Compound  System  Functional  Remark  Result
low-density amorphous SiO2  reaction Si-O + H2 → Si-H + H-O of one molecule with one Si-O bond, for one representative 1.61 Å Si–O bond, attacked Si coordinated by 4 O, leaving O by 2 Si, Si–O–Si angle 146°  transition-state theory on r2SCAN+rVV10  not checked against measurements; the glass is a bond-switching model; the attacked bond doesn't fully break; no tunnelling or back reaction  log10 prefactor (s⁻¹, incl. ZPE term, 900 °C) 10.8
silicon-rich a-SiN:H ([H] = 13 at.%, cell composition Si52N56H16)  reaction Si-Si + HCl → Si-Cl + H-Si of one molecule with one Si-Si bond, reaction at one typical bond 2.44 Å long, with 3 N and 1 Si around the attacked silicon and 3 N and 1 Si around the outgoing one, whose remaining bonds lie 90°, 114° and 119° from the reacting bond  transition-state theory on r2SCAN+rVV10  not checked against measurements; the glass is a bond-switching model; no tunnelling or back reaction  log10 prefactor (s⁻¹, incl. ZPE term, 25 °C) 13.5; log10 of the first-order rate constant in s⁻¹ at 400 °C for a molecule adjacent to the bond 12.8; log10 of the reaction rate per bond in s⁻¹ at 400 °C, in equilibrium with the gas at 1 bar -24.8; log10 prefactor (s⁻¹, incl. ZPE term, 400 °C) 13.3; log10 of the first-order rate constant in s⁻¹ at 900 °C for a molecule adjacent to the bond 13.0; log10 of the reaction rate per bond in s⁻¹ at 900 °C, in equilibrium with the gas at 1 bar -12.1
a-Si:H with 10 at.% H (H12Si108 model)  reaction Si-H + CH3OH → Si-OCH3 + H2 of one molecule with one Si-H bond, at a 1.5 Å bond chosen as representative, where the Si under attack has one H neighbor at 1.50 Å and three Si at 2.33, 2.35 and 2.48 Å, and the leaving H is bound to 1 Si  transition-state theory on r2SCAN+rVV10  not checked against measurements; a learned potential made the glass; other bonds change too; the highest of 2 saddles; no tunnelling or back reaction  log10 prefactor (s⁻¹, incl. ZPE term, 25 °C) 12.7; log10 of the first-order rate constant in s⁻¹ at 400 °C for a molecule adjacent to the bond -5.5; log10 prefactor (s⁻¹, incl. ZPE term, 400 °C) 12.2; log10 of the first-order rate constant in s⁻¹ at 900 °C for a molecule adjacent to the bond 1.9; log10 prefactor (s⁻¹, incl. ZPE term, 900 °C) 12.0
glassy GeSe2  reaction Se-Se + HCl → Se-Cl + H-Se of one molecule with one Se-Se bond, at one 2.44 Å bond picked as typical, with the attacked Se bonded to 1 Ge and 1 Se, and the leaving Se to 1 Ge and 1 Se at an angle of 93° to the bond  transition-state theory on r2SCAN+rVV10  not checked against measurements; a learned potential made the glass; other bonds change too; the gap nearly closes, so one determinant may be unreliable; no tunnelling or back reaction  log10 prefactor (s⁻¹, incl. ZPE term, 25 °C) 13.2; log10 of the first-order rate constant in s⁻¹ at 400 °C for a molecule adjacent to the bond -3.5; log10 of the reaction rate per bond in s⁻¹ at 400 °C, in equilibrium with the gas at 1 bar -6.8; log10 prefactor (s⁻¹, incl. ZPE term, 400 °C) 12.4; log10 of the first-order rate constant in s⁻¹ at 900 °C for a molecule adjacent to the bond 3.1; log10 of the reaction rate per bond in s⁻¹ at 900 °C, in equilibrium with the gas at 1 bar -1.5
H-containing amorphous SiOCN (11 at.% H, simulated as Si40O40N18C10H14)  reaction Si-C + HCl → Si-Cl + H-C of one molecule with one Si-C bond, a single 1.98 Å bond, picked for its low TS energy, between the attacked Si (bound to 3 O, 1 C) and the leaving C (bound to 2 H, 2 Si, angles to the bond 101°, 102°, 140°)  transition-state theory on r2SCAN+rVV10  not checked against measurements; the glass is a bond-switching model; a higher saddle may lie on the way; no tunnelling or back reaction  log10 prefactor (s⁻¹, incl. ZPE term, 25 °C) 11.3; log10 of the first-order rate constant in s⁻¹ at 400 °C for a molecule adjacent to the bond 7.9; log10 prefactor (s⁻¹, incl. ZPE term, 400 °C) 12.0; log10 of the first-order rate constant in s⁻¹ at 900 °C for a molecule adjacent to the bond 9.8; log10 prefactor (s⁻¹, incl. ZPE term, 900 °C) 12.2
amorphous GeO2  reaction Ge-O + HCl → Ge-Cl + H-O of one molecule with one Ge-O bond, at one 1.74 Å bond picked as typical, with the attacked Ge bonded to 4 O, and the leaving O to 2 Ge at an angle of 126° to the bond  transition-state theory on r2SCAN+rVV10  not checked against measurements; a learned potential made the glass; the highest of 2 saddles; rough, as the saddle's unstable mode wasn't resolved; the attacked bond doesn't fully break; no tunnelling or back reaction  log10 prefactor (s⁻¹, incl. ZPE term, 25 °C) 11.1; log10 of the first-order rate constant in s⁻¹ at 400 °C for a molecule adjacent to the bond 5.4; log10 of the reaction rate per bond in s⁻¹ at 400 °C, in equilibrium with the gas at 1 bar -0.5; log10 prefactor (s⁻¹, incl. ZPE term, 400 °C) 11.6; log10 of the first-order rate constant in s⁻¹ at 900 °C for a molecule adjacent to the bond 8.2; log10 of the reaction rate per bond in s⁻¹ at 900 °C, in equilibrium with the gas at 1 bar 1.9
hydrogenated amorphous carbon (a-C:H) with 36% H (modelled as C96H54)  reaction C=C + NH3 → C(NH2)-CH of one molecule with one C=C bond, at one 1.35 Å bond picked as typical, with the attacked C bonded to 3 C, and the double bond's other C to 1 H and 2 C at angles of 120° and 124° to the bond  transition-state theory on r2SCAN+rVV10  not checked against measurements; the glass is a bond-switching model; no tunnelling or back reaction  log10 prefactor (s⁻¹, incl. ZPE term, 900 °C) 9.5